DFT results

r²SCAN+U run on tetragonal CrMn5O6 [P42/mmc, #131] finished: shear modulus = 27 GPa, Young's modulus = 76 GPa
DFT (r2SCAN) run on tetragonal Ga4RuCo2 [P4/mmm, #123] finished: density = 8.70 g/cm³, cohesive energy = 4.10 eV/atom, states at Fermi level = 0.327 per eV per atom
r²SCAN+U run on monoclinic WO2 [P21/c] finished: formation energy = -1.95 eV/atom [lab value: formation enthalpy -570 kJ/mol, or -1.97 eV/atom (298 K)]
r²SCAN+rVV10 run on monoclinic Ge3As2Se3 [C2, #5] finished: volume = 24.9 Å³/atom
r²SCAN+rVV10 run on FeIrGa [C2/m] finished: density = 13.16 g/cm³, energy above competing phases = 60 meV/atom, cohesive energy = 5.48 eV/atom, states at Fermi level = 0.47 per eV per atom
r²SCAN+U run on triclinic FeCoF6 [P-1, #2] finished: formation energy = -2.37 eV/atom
DFT (r2SCAN) run on orthorhombic Al8Fe2Cr2Y [Fmmm, #69] finished: shear modulus = 82 GPa, Young's modulus = 195 GPa
DFT (r2SCAN) run on orthorhombic Fe4N (tetrairon mononitride) [Cmce, #64] finished: magnetic moment = 2.18 μB/atom [lab value: Fe4N (cubic, Pm-3m): saturation moment per atom 1.78 μB (low temperature)]
DFT (r2SCAN) run on α-caesium bifluoride finished: shear modulus = 8 GPa, Young's modulus = 20 GPa
DFT (r2SCAN) run on rhombohedral Li7O3 [R-3m, #166] finished: density = 1.76 g/cm³, energy above competing phases = 98 meV/atom, cohesive energy = 3.64 eV/atom, states at Fermi level = 0.04 per eV per atom
DFT (r2SCAN) run on W2Mo2Mn3 [P6/mmm] finished: formation energy = 0.11 eV/atom
DFT (r2SCAN) run on MnGe2O6 [P42/mnm] finished: magnetic moment = 0.00 μB/atom
r²SCAN+U run on tetragonal Ti2CoO4 [I41/a, #88] finished: density = 4.64 g/cm³, energy above competing phases = 193 meV/atom
PBEsol+DMFT at 600 K with a fixed double counting, paramagnetic run on FeCoRu2As8 [P2/m], double counting: fixed, bands: pbesol, kelvin: 600 finished: paramagnet's gap by DMFT = 0.0 eV, mass enhancement by DMFT = 2.12, electronic heat capacity coefficient γ by DMFT, per formula unit = 30.4 mJ/(mol K²), paramagnet's largest lasting local moment along one axis by DMFT = 0.58 μB, largest instantaneous local moment along one axis by DMFT = 1.69 μB
HSE06+D3 run on orthorhombic SrSbS2F [Pnma, #62] finished: magnetic moment = 0.00 μB/atom
DFT (r2SCAN) run on cubic BePt [P213, #198] finished: volume = 11.8 Å³/atom
DFT (r2SCAN) run on tetragonal InPdCoSc [P4/nmm, #129] (remark: the magnetic order is undecided) finished: magnetic moment = 0.00 μB/atom
r²SCAN+rVV10 run on orthorhombic SnCa2S4 (111) [Pbam, #55] finished: surface energy = 0.64 J/m2
LDA against the same structure relaxed again run on tetragonal CdNaAs [P4/nmm, #129], compare: structure finished: energy in LDA above the lower structure in its try's report = 25 meV per atom
DFT (r2SCAN) run on Mn2CoSi3 [P21] finished: volume = 11.4 Å³/atom
DFT (r2SCAN) run on Al2SiSe [I-42d] finished: volume = 23.4 Å³/atom
DFT (r2SCAN) run on orthorhombic WHf3N6 [P2221, #17] finished: formation energy = -1.47 eV/atom
r²SCAN+rVV10 run on monoclinic AlSi5B23 [Cm, #8] finished: formation energy = -0.01 eV/atom
r²SCAN+rVV10 run on tetragonal Zn3Mn2Sb4 [P-4m2, #115] finished: volume = 22.3 Å³/atom
DFT (PBEsol) run on cubic BeCo2Ti [Fm-3m, #225] finished: magnetic moment = 0.00 μB/atom
DFT (r2SCAN) run on Mn2MoF7 [C2221], (111) surface (remark: may be polar) finished: surface energy = 0.65 J/m2
r²SCAN+rVV10 run on orthorhombic HfAl2Se5 [Cmcm, #63] finished: formation energy = -1.16 eV/atom
DFT (r2SCAN) run on Pt2Au2ZrO5 [P21/m] finished: magnetic moment = 0.00 μB/atom
DFT (r2SCAN) run on rhombohedral Ta4N [R-3m, #166] finished: density = 15.84 g/cm³, energy above competing phases = 289 meV/atom, cohesive energy = 7.66 eV/atom, states at Fermi level = 0.94 per eV per atom
DFT (r2SCAN) run on monoclinic VTiAgO5 [C2/m, #12] finished: density = 4.87 g/cm³, energy above competing phases = 38 meV/atom, cohesive energy = 5.67 eV/atom
r²SCAN+rVV10 run on trigonal SiB2O5 [P3121, #152], ISPIN = 1 finished: shear modulus = 36.7 GPa, Young's modulus = 84.3 GPa
DFT (r2SCAN) run on tetragonal TiMnN [P4/mmm, #123] (remark: the magnetic order is undecided) finished: largest atomic moment = 3.71 μB, magnetisation = 0.00 T, size of the spin polarisation at Fermi level = 0.00 %, lead of parallel spins over the best other order = -106 meV per magnetic atom